[SCAN+rVV10] CrP4 in Immm (remark: doubtful): atomic volume = 18.8 Å^3/atom
[DFT (PBEsol)] Ta3NaAg2O9 in P-3m1 (remark: without LO-TO splitting): maximum zone-center phonon frequency (no LO-TO splitting) = 934 cm-1
[r2SCAN meta-GGA] Sn4S3Se in Pmmm: E_f = -0.40 eV per atom
[rSCAN] HfVCN in I4_1md (remark: doubtful: it includes the strain energy of another functional's geometry): E_f = -1.17 eV per atom